Calculations on S hopping between interstitial positions in MnSc3S6 (R3) (path: the easiest that leads in all three directions) with r²SCAN on a learned potential's paths yield a migration barrier in all three directions of 0.60 eV. Calculations on AgPdZr2F11(11-1) (C2/m) (F termination above F and Zr, from the bulk band edges) with DFT (r2SCAN) yield an ionization energy of 6.71 eV. Calculations on AgB2S4O16(110) (P-1) (O termination above a half layer of O, S (out of SO), O (out of SO), a half layer of O, O, B, S, O and O, from the bulk band edges) with hybrid DFT (HSE06) yield an ionization energy of 10.34 eV. Calculations on a vacancy on the Mg sublattice in MgCd3O4 (P-43m) with r²SCAN with HSE06 band edges (remark: further charges may be stable) yield a transition level above valence band (+3/+2) of 0.42 eV, a transition level below conduction band (+3/+2) of 1.41 eV, a transition level above valence band (+2/+1) of 0.89 eV, a transition level below conduction band (+2/+1) of 0.94 eV, a transition level above valence band (+1/-2) of 1.15 eV and a transition level below conduction band (+1/-2) of 0.68 eV. Calculations on a vacancy on the H sublattice in NaLiB2N2H10 (P-1) (on the 2i (0.47, 0.59, 0.62) site) with r²SCAN with HSE06 band edges (remark: further charges may be stable) yield a unpaired electrons (charge +1) of 0.00, a unpaired electrons (charge 0) of 1 and a unpaired electrons (charge -1) of 0.00. With DFT (r2SCAN), we obtain for Mn3Sn2Ge(0001) (P6/mmm) (Mn3Ge termination above 2 Sn) a work function of 4.43 eV. With DD-RSH-CAM, we obtain for a Zn antisite on the Se site in ZnBeSe2 (I-42d) a transition level above valence band (+2/+1) of 1.95 eV, a transition level below conduction band (+2/+1) of 2.09 eV, a transition level above valence band (+1/0) of 2.36 eV, a transition level below conduction band (+1/0) of 1.68 eV, a transition level above valence band (0/-1) of 2.90 eV and a transition level below conduction band (0/-1) of 1.14 eV. Calculations on CuGePS (R3m) with r²SCAN with HSE06 band edges yield a p type limit above valence band of -0.67 eV and a n type limit below conduction band of -0.28 eV. Calculations on CuTa4S8 (P-1) with r²SCAN+rVV10 yield a formation energy of -1.16 eV per atom. With hybrid DFT (HSE06), we obtain for Ag2AlBS4(102) (I-4) (S termination above Ag2AlBS, from the bulk band edges) an ionization energy of 6.57 eV. Calculations on the (10-1) surface of Ca2ScWO6 (P21/c) (ending in O over O and O, from the bulk band edges) with hybrid DFT (HSE06) yield an electron affinity of 2.51 eV. With r²SCAN+rVV10 with HSE06 band edges, we obtain for a Mg antisite on the Cd site in MgCdTe2 (Pmc2_1) (optimal growth conditions for forming the defect) a formation energy with Fermi level at valence band top (charge 0) of -0.02 eV.